Calculated properties

crystal  symmetry  case  functional  remark  result
magnesium cobalt fluoride MgCoF5  C2/c  neutral missing F atom (site 3 of 3), 28 atoms per supercell, pure elements as reference  HSE06 hybrid DFT  not the ground state; doubtful: it includes the strain energy of another functional's geometry  formation enthalpy 2.6 eV
Nb-Pt compound NbPt2  -  (110) surface slab, thickness ~10 Å, Hf replacing the outermost Nb atoms  HSE06 hybrid DFT  -  computed band gap Eg 0.0 eV